| formula | symmetry | system | theory | workfunction [eV] |
|---|---|---|---|---|
| C2NiU2 | I4/mmm | (110) slab | r²SCAN | 2.45 |
| VCr2C | Cmcm | (131) surface, no spin | r²SCAN | 4.32 |
| Fe4GeMn2Si | R-3m | (01-18) slab | r²SCAN | 4.51 |
| Ca3Ni2Ga9 | Immm | (001) surface, no spin | r2SCAN+rVV10 | 3.41 |
| Co5Pt2 | C2/m | (001) surface | r²SCAN | 4.55 |
| Au6Cu5 | Immm | (100) slab | DFT-LDA | 5.24 |
| AgAu5Si | P4/mmm | (112) surface | r²SCAN | 5.04 |
| BiZr5 | Cmmm | (131) slab | r²SCAN | 3.88 |
| AsCaI | P2_1/m | (001) slab | r²SCAN | 4.56 |
| HfNTa2 | P4/nmm | (210) slab | GGA-PBEsol | 3.70 |
| NaCaBi2 | P4/mmm | (100) surface | r²SCAN | 3.41 |
| BTaW | Cmcm | (101) slab | r²SCAN | 4.70 |
| CuRbTe2 | P4/nmm | (201) slab | r2SCAN+rVV10 | 4.25 |
| Al2B2Cr3 | Cmmm | (111) slab, NSP calculation | r²SCAN | 4.45 |
| Li2Ni3Zn4 | P-3m1 | (11-20) surface, no spin | r²SCAN | 4.12 |
| AlCuHo | P-62m | (10-10) slab | r²SCAN | 3.17 |
| Bi5O12Zr2 | C2/m | (10-1) slab | r2SCAN+rVV10 | 5.07 |
| Sc5Se6 | C2/m | (010) slab | r²SCAN | 3.30 |
| InIr2Sc | Fm-3m | (110) slab | r²SCAN | 4.36 |
| Mo2Nb5Ta5 | C2/m | (40-1) slab | r²SCAN | 4.33 |
| N2Ti2Zr | R-3m | (01-18) slab | r²SCAN | 2.89 |
| Ca3Ag3Zn8 | Immm | (013) surface | r2SCAN+rVV10 | 3.25 |
| Nd2ScSi2 | P4/mbm | (110) slab | r²SCAN | 2.89 |
| Pt5Y | P6/mmm | (20-21) slab | r²SCAN | 4.64 |